DFT results

Calculations on gaseous SrI2⁻ (doublet, anion of: strontium diiodide) with ωB97X-D3(BJ) yield a centre-to-ligand Sr–I distance of 3.011 Å and an iodine–strontium–iodine angle of 123 deg.